amorphous InGaZnO4 of low density (5.53 g/cm³), 24 In atoms, defect-free, quenched sample 6 / DFT (r2SCAN) (remark: not checked against measurements; a learned potential made the glass) / standard deviation of the initial-state In 1s core-level shift across atoms 0.22 eV / minimum initial-state In 1s binding energy shift relative to the mean -0.52 eV / initial-state E$_B$,max − ⟨E$_B$⟩ for the In 1s level of these atoms 0.40 eV